crystal & symmetry & method & minimum plasma frequency over all directions [eV] & largest principal plasma frequency [eV] & root-mean-square band velocity at E_F [10⁵ m/s] & resistivity–mean free path product [10⁻¹⁶ Ω m²] & best-axis resistivity scaling figure of merit ρ_0 × λ [10⁻¹⁶ Ω m²] & product of bulk resistivity and mean free path along the least favourable axis [10⁻¹⁶ Ω m²] \\
\hline
Mo2NiRuP2 & P-62m & r2SCAN & 1.02 & 1.62 & 1.25 & 32.8 & 26.0 & 68.7 \\